Simulation summary

Compound  Space group  System  Method  Remark  Result
In-Zn-O in the amorphous phase (In:Zn at. ratio 5:1)  -  O atom (bonded to 3 In; 2.86 Å from the defect) at two interstitial H from a split H2 (charge 0; as one H on metal and a hydroxyl; the metals nearest to either H are In at 1.8 Å, Zn at 2.3 Å, Zn at 2.4 Å, In at 2.8 Å and In at 2.8 Å)  r²SCAN  such values missed their lab check; a learned potential made the glass  oxygen-17 quadrupolar coupling C_Q 4.44 MHz; asymmetry ηQ of the quadrupole coupling tensor 0.47
H-covered Ge(001)-2×1  -  reaction GeH3SiH3(g) + H* → SiH3* + GeH4(g) (exchange with a surface group; the molecule's Si atom gives one of its own H atoms to the leaving group, and takes the surface's) at a surface Ge atom, 2.56 nm² cell  HSE06-D3(BJ)//r²SCAN+rVV10  not checked against measurements; a higher saddle may lie on the way; a lower path may exist  Ea (relative to the adsorbed state) 2.33 eV; TS energy vs. separated reactants 1.76 eV; activation energy of the reverse reaction starting from the adsorbed products 2.42 eV; overall reaction barrier, maximum energy rise from any state to a subsequent state, including product desorption 2.33 eV
aluminum nitride  -  Zn–Zn complex (Zn_Al–Zn_Al), charge -1, spin 1/2, about Cs symmetry, nucleus: Al with 4 N at 1.87 to 1.91 Å, 4.36 Å from the atom with the most spin, mean of 2 alike  DD-PBE0 on HSE06 geometries  the isotropic part lacks core polarization  a_iso(²⁷Al) -4.14 MHz; ²⁷Al dipolar hyperfine coupling b (A∥ = a_iso + 2b) 0.58 MHz
glassy Ga2O3  -  O atom (bonded to 3 Ga; 2.86 Å from the defect) at an O vacancy (charge 0; the missing O was bonded to 3 Ga; nearest metals Ga at 1.7 Å, Ga at 1.7 Å, Ga at 2.1 Å, Ga at 3.1 Å and Ga at 3.2 Å)  r²SCAN  not checked against measurements; a learned potential made the glass; with the core hole its sign may differ  initial-state contribution to the O 1s binding energy shift from the average over O atoms in the defect-free film 0.16 eV; change in the atom's initial-state O 1s binding energy on introducing the defect 0.27 eV
otherwise H-terminated 4H-SiC(0001) with bilayer steps  -  reaction H(g) + CH3* → CH4(g) (abstraction by a radical) at a surface C atom at a step's edge, co-adsorbed H on an adjacent C, slab supercell with 2.62 nm² surface area per side  rev-vdW-DF2//r²SCAN+rVV10  not checked against measurements  adsorption energy before reaction (negative if bound) -0.10 eV; reaction energy ΔE, separated reactants → adsorbed products (before desorption) -1.57 eV; desorption energy of the gas-phase product 0.14 eV
α-cristobalite SiO2(101) with 4.9 single silanols per nm²  -  etch step (*NH)Si(CH3)3 + H2O(g) → *NH2 + Si(CH3)3(OH)(g) (H2O breaking the last Si-N back bond), 1.63 nm² cell  r²SCAN+rVV10  -  highest occupied orbital energy ε_HOMO of the slab relative to E_vac (post-step, any volatile product removed) -6.55 eV; E_LUMO of the reacted slab (E_vac = 0, any gas product removed) -1.22 eV; post-reaction outward dipole of the simulation cell minus that of the pre-reaction surface (any gas-phase product excluded) 0.22 e Å
clean W(110)  -  band of the Ru-C stretch of C bonded to O, Ru and two W (mixed with the symmetric W-C stretch of C bonded to O, Ru and two W; the higher in wavenumber of 2 such; one mode per cell) at the reacting site after the step Ru(dmbd)(CO)3 → Ru(dmbd)(CO)2* + CO* (dmbd = 2,3-dimethylbutadiene), simulation cell of 1.1 nm²  GGA-PBEsol  the product may have lower forms  mean bond length ⟨r⟩ of the stretching bonds 1.944 Å
cleavage of one Mo–N(CH3)2 bond in adsorbed Mo((CH3)3CN)2(N(CH3)2)2 to give Mo((CH3)3CN)2(N(CH3)2)* + N(CH3)2* on the Mo(110) slab precovered by 4.6 CO species per nm²  -  A = 1.75 nm²  r²SCAN+rVV10//rev-vdW-DF2  the same calculation in rev-vdW-DF2 missed its lab check on clean surfaces' barriers  ETS − EIS, with the adsorbed reactant as initial state 0.73 eV; transition-state energy relative to that on the clean surface, both referenced to the gas phase 0.17 eV
SiHCl3* → SiHCl2* + Cl* on the Si-terminated C54 TiSi2(111) surface with 10.3 Cl/nm² preadsorbed  -  A = 1.36 nm²  RPBE//rev-vdW-DF2  the layer has a lower arrangement that the search missed; the surface itself rearranges; counts from the reactant's rearranged layer; the top may be too high, as its layer is in a higher form than the reactant's; may include a further rebuilding of the surface  apparent activation energy relative to the gas-phase reactant 3.51 eV
the reaction CH3COH* → CH3CO* + H* on Pt(111)  -  -  rev-vdW-DF2  not checked against measurements  surface reaction energy ΔE, each adsorbate in its own cell -0.11 eV
As vacancy plus H close to the interface between Al2O3 and the cation-terminated (001) face of In0.5Ga0.5As  -  4.9 Å into the In0.5Ga0.5As from interface 1, its upper cation-terminated (001) face against Al2O3  HISS  one site in one model; the same calculation in HSE06 missed its lab check  (+2/0) charge transition level above the VBM of In0.5Ga0.5As 0.52 eV
I-doped CdTe (F-43m, 9.0×10²⁰ cm⁻³, 6.25% of Te sites substituted)  -  periodic doping, neutral charge state, lattice vectors held at pristine r2SCAN+rVV10 values, SOC off  HSE06 on r²SCAN geometries  not checked against measurements  doped-to-undoped band velocity ratio at the Fermi surface, corrected for supercell band folding 1; fraction of spectral weight remaining in the unfolded band at the Fermi surface (FS) 96 %; relative I weight in the band's Fermi-surface states 3.0 %; replaced-atom character of the undoped band at the Fermi surface 2.9 %
C  Fd-3m  W on C's site, net spin 0 μB at charge +2 and 1 μB at charge +1  HSE  such values missed their lab check  Franck–Condon relaxation energy in charge state +2 after a vertical transition from charge state +1 0.91 eV; S (q = +2, from the q = +1 geometry) 29; energy of the effective phonon mode at charge +2, 1D configuration coordinate for the +2/+1 transition 31 meV; Franck–Condon relaxation energy in charge state +1 after a vertical transition from charge state +2 0.86 eV; S (q = +1, from the q = +2 geometry) 39; energy of the effective phonon mode at charge +1, 1D configuration coordinate for the +2/+1 transition 22 meV
gallium antimonide  F-43m  interstitial beryllium at the 90° Shockley partial with an antimony core, Burgers vector 1/6⟨112⟩, line along ⟨110⟩, glide plane (111), core structure: glide set, with the double-period reconstruction, one defect per 17.3 Å of line  HSE06 on r²SCAN geometries  not checked against measurements; an electronic state is unsure  ground-state charge of the core-segregated defect with EF at the middle of the band gap -2 e; stable q (bulk site, EF − EV = Eg/2) 0.00 e
dissociation of adsorbed CH3CH2OH into adsorbed CH2CH2OH and H on CH2CHCHCH2-precovered Ru(0001) (2.0 CH2CHCHCH2 per nm²)  -  A = 1.02 nm²  harmonic transition-state theory on RPBE//rev-vdW-DF2  -  log10 of the backward rate constant in site⁻¹ s⁻¹ at 300 °C and unit coverages 6.4
calcium fluoride  Fm-3m  La dopant on a Ca site (La_Ca), net magnetization 0 μB (q = -1), 1 μB (q = -2)  DD-r²SCAN  such values missed their lab check  Franck–Condon relaxation energy in charge state -1 after a vertical transition from charge state -2 1.12 eV; S (q = -1, from the q = -2 geometry) 23; energy of the effective phonon mode at charge -1, 1D configuration coordinate for the -1/-2 transition 43 meV; Franck–Condon relaxation energy in charge state -2 after a vertical transition from charge state -1 1.10 eV; S (q = -2, from the q = -1 geometry) 22; energy of the effective phonon mode at charge -2, 1D configuration coordinate for the -1/-2 transition 42 meV